DFT results

YbFCl (P4/nmm, no. 129), at a pressure of 12 GPa
functional: DFT (r2SCAN)
onset of strong absorption (10 per μm): 8.309 eV
reflectance at 589 nm: 8.922 %
refractive index at 589 nm: 1.852
extinction coefficient at 589 nm: 0.000
refractive index at 193 nm: 2.108
extinction coefficient at 193 nm: 0.002